scalar-relativistic ωB97M-V gives an isolated pair of neutral B and N atoms (lowest electronic state found, classical scattering by the repulsive part of the potential, by centre-of-mass energy) (remark: not checked against measurements) a transport cross section at 100 eV of 1.12 Å², a transport cross section at 300 eV of 0.501 Å², a transport cross section at 1000 eV of 0.175 Å² and a transport cross section at 3000 eV of 0.0550 Å².

scalar-relativistic r2SCAN gives an isolated pair of neutral Ne and Ag atoms (lowest electronic state found, classical scattering by the repulsive part of the potential, by centre-of-mass energy) (remark: not checked against measurements) a transport cross section at 100 eV of 3.31 Å², a transport cross section at 300 eV of 1.93 Å², a transport cross section at 1000 eV of 0.961 Å² and a transport cross section at 3000 eV of 0.451 Å².

scalar-relativistic LDA predicts that the isolated neutral Cu–Hf diatomic system (classical trajectories on the repulsive branch of the lowest potential curve found, at the stated c.m. energy) (remark: not checked against measurements) has a transport cross section at 100 eV of 4.07 Å², a transport cross section at 300 eV of 2.66 Å², a transport cross section at 1000 eV of 1.56 Å² and a transport cross section at 3000 eV of 0.880 Å².

scalar-relativistic LDA gives the isolated neutral Fe–Os diatomic system (classical trajectories on the repulsive branch of the lowest potential curve found, at the stated c.m. energy) (remark: not checked against measurements) a transport cross section at 100 eV of 3.87 Å², a transport cross section at 300 eV of 2.62 Å², a transport cross section at 1000 eV of 1.55 Å² and a transport cross section at 3000 eV of 0.867 Å².

scalar-relativistic MP2 gives an isolated pair of neutral Al and Ar atoms (lowest electronic state found, classical scattering by the repulsive part of the potential, by centre-of-mass energy) (remark: not checked against measurements; less sure, as one determinant describes the pair poorly) a transport cross section at 3000 eV of 0.305 Å².

scalar-relativistic PBE0 predicts that the isolated neutral B–Re diatomic system (classical trajectories on the repulsive branch of the lowest potential curve found, at the stated c.m. energy) (remark: not checked against measurements) has a transport cross section at 100 eV of 2.52 Å², a transport cross section at 300 eV of 1.48 Å², a transport cross section at 1000 eV of 0.715 Å² and a transport cross section at 3000 eV of 0.327 Å².

scalar-relativistic PBE0 gives the isolated neutral Sr–Cs diatomic system (classical trajectories on the repulsive branch of the lowest potential curve found, at the stated c.m. energy) (remark: not checked against measurements) a transport cross section at 100 eV of 6.18 Å², a transport cross section at 300 eV of 3.66 Å², a transport cross section at 1000 eV of 1.91 Å² and a transport cross section at 3000 eV of 1.01 Å².

scalar-relativistic ωB97M-V predicts that an isolated pair of neutral Se and Os atoms (lowest electronic state found, classical scattering by the repulsive part of the potential, by centre-of-mass energy) (remark: not checked against measurements) has a transport cross section at 100 eV of 4.73 Å², a transport cross section at 300 eV of 3.11 Å², a transport cross section at 1000 eV of 1.76 Å² and a transport cross section at 3000 eV of 0.982 Å².

scalar-relativistic LDA predicts that an isolated pair of neutral F and La atoms (lowest electronic state found, classical scattering by the repulsive part of the potential, by centre-of-mass energy) (remark: not checked against measurements; the basis may hold a barely bound electron too tightly) has a transport cross section at 3000 eV of 0.462 Å².

scalar-relativistic ωB97M-V predicts that an isolated pair of neutral K and Sn atoms (lowest electronic state found, classical scattering by the repulsive part of the potential, by centre-of-mass energy) (remark: not checked against measurements) has a transport cross section at 100 eV of 4.69 Å², a transport cross section at 300 eV of 2.73 Å², a transport cross section at 1000 eV of 1.41 Å² and a transport cross section at 3000 eV of 0.692 Å².

scalar-relativistic CCSD(T) predicts that the isolated neutral As–W diatomic system (classical trajectories on the repulsive branch of the lowest potential curve found, at the stated c.m. energy) (remark: not checked against measurements; less sure, as one determinant describes the pair poorly) has a transport cross section at 100 eV of 4.70 Å².

scalar-relativistic CCSD(T) gives the isolated neutral Y–Re diatomic system (classical trajectories on the repulsive branch of the lowest potential curve found, at the stated c.m. energy) (remark: not checked against measurements; less sure, as one determinant describes the pair poorly) a transport cross section at 100 eV of 4.84 Å², a transport cross section at 300 eV of 3.24 Å² and a transport cross section at 1000 eV of 1.89 Å².